Nb$_{5}$Ge (Cmmm) by r2SCAN+SOC => N(E) within ~0.4 eV of E$_{F}$ 0.813 states/eV per atom
Cu$_{2}$GeSSe$_{2}$ (Cm), substitutional N on the S site, 1 in 6 by PET-OMAD-S (machine-learned potential) => substitution energy E$_{sub}$ 1.1 eV
InSbSeTe$_{2}$ (R$\bar{3}$m), sheet, 2 layers by GW (G₀W₀@r2SCAN) => calculated energy band gap 0.9 eV
TaNbVW(110) (F$\bar{4}$3m), 4.5 Å film by HSE06 hybrid DFT => calculated energy band gap 0.0 eV
Ba$_{2}$MgF$_{6}$(100) (I4/mmm), 6.0 Å film by DFT (PBEsol) => surface energy γ 0.6 J/m^2
RbCaVCl6 (P312) by PET-OMat-S (machine-learned potential) => formation energy -2.0 eV/atom
ScNb$_{2}$Al (P4/mmm), substitutional Ti on the Sc site, 1 in 8 by r2SCAN+D3(BJ) => N(E) within ~0.4 eV of E$_{F}$ 0.802 states/eV per atom
Pd$_{3}$V$_{2}$S$_{8}$ (P$\bar{3}$m1), sheet, 2 layers by HSE06+D3 => ionisation energy 7.4 eV
Al$_{6}$Ge$_{5}$ (R$\bar{3}$c), substitutional Cr on the Al site, 1 in 24 by DFT (PBEsol) => substitution energy E$_{sub}$ 1.5 eV
CdPbAsP (Cc), (010) surface, 8.6 Å film by r2SCAN meta-GGA => ionisation energy 5.2 eV
Al$_{3}$B$_{4}$N$_{6}$As (R3m) by MACE-MPA-0 (machine-learned potential) => bulk modulus K 217 GPa
TaPt(110) (P4/nmm), 14.2 Å film by SCAN+rVV10 (remark: doubtful: it includes the strain energy of another functional's geometry) => surface energy γ 2.4 J/m^2